Calculated properties

α-cristobalite SiO2(101) with a single-silanol surface concentration of 4.9 × 10¹⁴ cm⁻², reaction O-AlCl2* + H2 → O-AlHCl* + HCl (co-reactant's ligand exchange; following O-H* + AlCl3 → O-AlCl2* + HCl; the grafted Al is bonded to one O and one OH of the surface), 1.63 nm² cell by RPBE//r²SCAN+rVV10 (remark: r2SCAN+rVV10 missed its lab check on barriers) → E(TS) − E(adsorbed reactants) 1.98 eV, ΔE_TS (vs. separated reactants) 1.98 eV, reverse barrier height measured from the adsorbed product state 0.74 eV
adsorbate-free Si0.5Ge0.5(001)-(2×1) with its in-plane lattice constrained to that of Si (−2.0%), reaction PH3(g) → PH2* + H* (dissociative adsorption; PH2 goes to the Si atom and H to the Ge atom) at the two atoms of one dimer (bare Si and bare Ge), 2.36 nm² cell by rev-vdW-DF2//r²SCAN+rVV10 (remark: r2SCAN+rVV10 missed its lab check on barriers; one random arrangement of the alloy) → surface reaction barrier from the adsorbed reactant, E_act 0.87 eV, energy of the transition state above the separated reactants -0.19 eV, barrier for the reverse reaction 1.31 eV
otherwise clean Si(001)-2×1, reaction SiHCl2* → SiCl2* + H* (decomposition of an adsorbed fragment; the group's H moves to a surface Si atom that is three or more bonds from its site, and its Si atom bonds to a surface Si atom that is two bonds from its site) at the two atoms of one dimer (Si-SiHCl2 and Si-H), 2.36 nm² cell by rev-vdW-DF2//r²SCAN+rVV10 (remark: r2SCAN+rVV10 missed its lab check on barriers; a lower path may exist; the reference surface relaxed to a lower form) → activation energy 1.41 eV
hydroxylated anatase-phase TiO2 (001), terminal OH site density 4.7 per nm², reaction O-H* + TiCp(NMe2)3 → O-Ti(NMe2)3* + CpH (first ligand exchange), 1.28 nm² cell by rev-vdW-DF2//r²SCAN+rVV10 (remark: r2SCAN+rVV10 missed its lab check on barriers; a barrierless path may exist; a lower path may exist; charge probably enters the slab's conduction band, so it's sensitive to the k-mesh and method) → surface reaction barrier from the adsorbed reactant, E_act 0.99 eV, overall activation energy, largest rise from any state to a later one, with desorption included 0.99 eV